Calculated properties

Task: estimate the DFT (PBEsol) result for substitutional cerium on the vanadium site (Ce_V) in L12 VRh₃ (1 of 8 replaced).
Answer: DOS within ~0.4 eV of EF 0.756 states/eV per atom

Task: estimate the AM05 result for TiNi₂Cu intermetallic [P4/mmm].
Answer: DOS within ~0.4 eV of EF 0.543 states/eV per atom

Q: What does revM06 give for Th₂Pb₂IBr₁₁ [P1] (remark: doubtful: it includes the strain energy of another functional's geometry)?
A: The alloy formation enthalpy from the P-31c parent compounds ThPbI₆ and ThPbBr₆ is 1.892 meV atom⁻¹.

Q: What does DFT (PBEsol) give for substitutional phosphorus on the carbon site (PC) (site 1 of 8) in NbSi₃C₄ [Pm] (1 of 16 replaced)?
A: The substitution energy is 1.05 eV.